Calculated properties

Compound, Symmetry, Theory, Calculated energy band gap [eV], observed
monoclinic PbCl2, No. 11, rMGGAC, 4.04, "PbCl2 (orthorhombic, Pnma): band gap = 4.88 eV (298 K)"